First-principles data

With r2SCAN+rVV10//rev-vdW-DF2, we obtain for Mo(110) slab with an OH adsorbate layer (in-plane cell area 1.12 nm²) an adlayer formation energy per adsorbate at 0.9/nm², with gaseous H2O and H2 as reference states of -1.56 eV, an adlayer formation energy per adsorbate at 2.7/nm², with gaseous H2O and H2 as reference states of -1.57 eV, an adlayer formation energy per adsorbate at 5.3/nm², with gaseous H2O and H2 as reference states of -1.51 eV, an adlayer formation energy per adsorbate at 8.0/nm², with gaseous H2O and H2 as reference states of -1.47 eV, an adlayer formation energy per adsorbate at 10.7/nm², with gaseous H2O and H2 as reference states of -1.44 eV and an adlayer formation energy per adsorbate at 14.3/nm², with gaseous H2O and H2 as reference states of -1.35 eV.